Computed values

| compound | symmetry | system | functional | remark | result | lab value |
|---|---|---|---|---|---|---|
| tetragonal Cd4SnTe5 | I4/mmm, tetragonal | - | r2SCAN meta-GGA | - | density 6.931 g/cm³; mean distance to the nearest neighbour 3.033 Å; lattice constant a 4.336 Å; lattice constant c 30.75 Å; mean distance from the Te site to its 6 nearest neighbours 3.069 Å | - |
| orthorhombic V2Pd2GeSi | Pmc2_1, orthorhombic | - | r2SCAN meta-GGA | - | density 7.955 g/cm³; mean distance to the nearest neighbour 2.460 Å; lattice constant a 3.850 Å; lattice constant b 7.429 Å; lattice constant c 6.065 Å; mean distance from the V site to its 13 nearest neighbours 2.855 Å | - |
| rhombohedral MgZnPbTiO6 | R3, rhombohedral | - | r2SCAN meta-GGA | - | density 6.524 g/cm³; mean distance to the nearest neighbour 1.969 Å; lattice constant a 5.259 Å; lattice constant c 14.05 Å; mean distance from the Ti site to its 6 nearest neighbours 1.996 Å | - |
| tetragonal Mg2CoPN4 | I-42m, tetragonal | - | GGA-PBEsol | - | density 3.719 g/cm³; mean distance to the nearest neighbour 1.796 Å; lattice constant a 4.362 Å; lattice constant c 9.130 Å; mean distance from the Co site to its 4 nearest neighbours 1.961 Å | - |
| BaTiO3 | P63/mmc | - | r2SCAN meta-GGA | - | density 5.280 g/cm³; mean distance to the nearest neighbour 2.151 Å; lattice constant a 5.788 Å; lattice constant c 5.056 Å; mean distance from the Ti site to its 6 nearest neighbours 1.965 Å | BaTiO3 (P4mm): density 6012 kg/m³ |
| Ti6C5S | C2/m | - | r2SCAN meta-GGA | - | density 4.782 g/cm³; mean distance to the nearest neighbour 2.127 Å; lattice constant a 5.457 Å; lattice constant b 9.435 Å; lattice constant c 5.436 Å; β of the conventional cell 109.7 ° | - |
| hexagonal SnGe2 | P6_222, hexagonal | - | r2SCAN meta-GGA | - | density 6.730 g/cm³; mean distance to the nearest neighbour 3.025 Å; lattice constant a 5.360 Å; lattice constant c 7.854 Å; mean distance from the Sn site to its 10 nearest neighbours 3.077 Å | - |
| Pt3Cu7 | Amm2 | - | GGA-PBEsol | - | density 13.60 g/cm³; mean distance to the nearest neighbour 2.554 Å; lattice constant a 3.702 Å; lattice constant b 3.705 Å; lattice constant c 18.34 Å; mean distance from the Cu site to its 12 nearest neighbours 2.599 Å | - |
| TiCo4Ga3 | Pmmm | - | r2SCAN meta-GGA | - | density 8.662 g/cm³; mean distance to the nearest neighbour 2.484 Å; lattice constant a 3.039 Å; lattice constant b 3.951 Å; lattice constant c 7.868 Å; mean distance from the Ti site to its 8 nearest neighbours 2.487 Å | - |
| tetragonal Ca2TeSe2 | I4/mmm, tetragonal | - | HSE06 hybrid DFT | - | density 4.366 g/cm³; mean distance to the nearest neighbour 2.877 Å; lattice constant a 4.118 Å; lattice constant c 16.41 Å; mean distance from the Ca site to its 5 nearest neighbours 3.001 Å | - |
| ScI3 | P63/m | - | GGA-PBEsol | - | density 4.358 g/cm³; mean distance to the nearest neighbour 2.887 Å; lattice constant a 9.967 Å; lattice constant c 3.770 Å; mean distance from the Sc site to its 9 nearest neighbours 3.249 Å | ScI3 (R-3): density 4.7 g/cm³ |
| A15 Zr3Au | - | -1% biaxial strain in the (110) plane | r2SCAN meta-GGA | - | density 9.440 g/cm³; mean distance to the nearest neighbour 2.821 Å; shortest distance from Au to its first shell of neighbours 3.047 Å; longest distance from Au to its first shell of neighbours 3.113 Å; strain normal to the (110) plane 0.979 % | - |
| tetragonal Cd5Cu3 | I4mm, tetragonal | - | r2SCAN meta-GGA | - | density 9.134 g/cm³; mean distance to the nearest neighbour 2.700 Å; lattice constant a 4.463 Å; lattice constant c 13.74 Å; mean distance from the Cd site to its 12 nearest neighbours 2.977 Å | - |
| Co5Al2In | Cmmm | - | r2SCAN meta-GGA | - | density 7.778 g/cm³; mean distance to the nearest neighbour 2.472 Å; lattice constant a 5.848 Å; lattice constant b 8.278 Å; lattice constant c 4.088 Å; mean distance from the Co site to its 12 nearest neighbours 2.639 Å | - |
| monoclinic TaV3Co4Ge4 | Pm, monoclinic | - | r2SCAN meta-GGA | - | density 9.229 g/cm³; mean distance to the nearest neighbour 2.385 Å; lattice constant a 6.095 Å; lattice constant b 3.652 Å; lattice constant c 6.952 Å; β of the conventional cell 90.25 ° | - |
| orthorhombic Ta2Mn2Cr3Ru | Pmmm, orthorhombic | - | GGA-PBEsol | doubtful | density 11.38 g/cm³; mean distance to the nearest neighbour 2.557 Å; lattice constant a 3.025 Å; lattice constant b 4.196 Å; lattice constant c 8.383 Å; mean distance from the Ta site to its 14 nearest neighbours 2.757 Å | - |
| monoclinic TaTi2S2Se4 | Cm, monoclinic | - | r²SCAN+D3(BJ) | - | density 5.745 g/cm³; mean distance to the nearest neighbour 2.484 Å; lattice constant a 6.024 Å; lattice constant b 10.43 Å; lattice constant c 6.042 Å; β of the conventional cell 90.16 ° | - |
| trigonal CaEu2Al6Ge6 | P-31m, trigonal | - | GGA-PBEsol | - | density 4.896 g/cm³; mean distance to the nearest neighbour 2.634 Å; lattice constant a 7.269 Å; lattice constant c 6.980 Å; mean distance from the Ca site to its 6 nearest neighbours 3.017 Å | - |
| tetragonal CrC | I4_1/amd, tetragonal | - | GGA-PBEsol | doubtful: the cell's symmetry or starting geometry may have kept it from a lower structure | density 6.877 g/cm³; mean distance to the nearest neighbour 1.946 Å; lattice constant a 2.932 Å; lattice constant c 14.38 Å; mean distance from the C site to its 2 nearest neighbours 1.849 Å | - |
| Sn2In2Te5 | P-3m1 | - | r²SCAN+rVV10 | - | density 6.422 g/cm³; mean distance to the nearest neighbour 3.014 Å; lattice constant a 4.351 Å; lattice constant c 17.43 Å; mean distance from the In site to its 6 nearest neighbours 3.046 Å | - |
| orthorhombic Cs2PbSi | Cmcm, orthorhombic | - | GGA-PBEsol | - | density 5.043 g/cm³; mean distance to the nearest neighbour 3.204 Å; lattice constant a 11.32 Å; lattice constant b 8.110 Å; lattice constant c 7.189 Å; mean distance from the Pb site to its 2 nearest neighbours 2.666 Å | - |
| orthorhombic BaSrGa2F10 | Imm2, orthorhombic | - | r2SCAN meta-GGA | doubtful | density 4.192 g/cm³; mean distance to the nearest neighbour 2.020 Å; lattice constant a 4.980 Å; lattice constant b 14.98 Å | - |
| Ta2Ru2Al | P4/mbm | - | r2SCAN meta-GGA | - | density 11.91 g/cm³; mean distance to the nearest neighbour 2.638 Å; lattice constant a 7.339 Å; lattice constant c 3.060 Å; mean distance from the Ru site to its 9 nearest neighbours 2.715 Å | - |
| tetragonal LaTa2Fe3 | P4/mmm, tetragonal | spins alternating (110) planes | GGA-PBEsol | - | density 11.86 g/cm³; mean distance to the nearest neighbour 2.611 Å | - |